Computed values

| formula | space group | theory | result |
|---|---|---|---|
| Co₃Ru | No. 187 | DFT-r2SCAN | interband ε2 (0.5 eV) 116; interband ε2 (0.75 eV) 109; interband ε2 (1 eV) 63; interband ε2 (1.25 eV) 48; interband ε2 (1.5 eV) 59; interband ε2 (2 eV) 40 |
| Ti₂Sn | No. 63 | DFT-r2SCAN | interband ε2 (3 eV) 14; interband ε2 (5 eV) 9.9 |
| SrGa₂AlGe | No. 44 | DFT-r2SCAN | interband ε2 (3 eV) 18; interband ε2 (5 eV) 5.9 |
| Ag₅Au₄Sn | No. 12 | DFT-r2SCAN | interband ε2 (3 eV) 6.3; interband ε2 (5 eV) 4.1 |
| Ni₃TiTe₄ | No. 215 | DFT-r2SCAN | interband ε2 (0.5 eV) 44; interband ε2 (0.75 eV) 31; interband ε2 (1 eV) 27; interband ε2 (1.25 eV) 9.3; interband ε2 (1.5 eV) 5.0; interband ε2 (2 eV) 8.2 |
| BaCu2Ga2Al | Cmcm | DFT-r2SCAN | interband ε2 (3 eV) 15; interband ε2 (5 eV) 6.5 |
| CaZn₂Al₄ | No. 65 | DFT-r2SCAN | interband ε2 (3 eV) 17; interband ε2 (5 eV) 2.7 |
| YbPtGe₂ | No. 71 | DFT-r2SCAN | interband ε2 (3 eV) 11; interband ε2 (5 eV) 9.9 |
| YCuAg | C2/m | DFT-r2SCAN | interband ε2 (0.5 eV) 59; interband ε2 (0.75 eV) 47; interband ε2 (1 eV) 40; interband ε2 (1.25 eV) 31; interband ε2 (1.5 eV) 20; interband ε2 (2 eV) 12 |
| Cu₄Zn₅ | No. 139 | DFT-r2SCAN | interband ε2 (3 eV) 11; interband ε2 (5 eV) 5.4 |
| La₂Ni₃PtP₄ | No. 115 | DFT-r2SCAN | interband ε2 (0.5 eV) 41; interband ε2 (0.75 eV) 44; interband ε2 (1 eV) 31; interband ε2 (1.25 eV) 16; interband ε2 (1.5 eV) 17; interband ε2 (2 eV) 17 |
| V₆AlGe | No. 200 | DFT-r2SCAN | interband ε2 (0.5 eV) 84; interband ε2 (0.75 eV) 43; interband ε2 (1 eV) 40; interband ε2 (1.25 eV) 38; interband ε2 (1.5 eV) 35; interband ε2 (2 eV) 31 |